Q: What does PBEsol on r2SCAN+rVV10 geometries give for a Pca2_1 HfO2 (111) slab in vacuum (5 cation layers) (polar axis ∥ c, 1 × (O → N at the P+ surface, O → F at the P− surface)/45 Å²) (remark: not checked against measurements)?
A: The energy change from the bare film (per pair of charges put on the faces, taking up HF and NH3 and giving off H2O, negative if favorable) is -0.138 eV and the E_vac(P+ face) − E_vac(P− face) is -0.29 eV.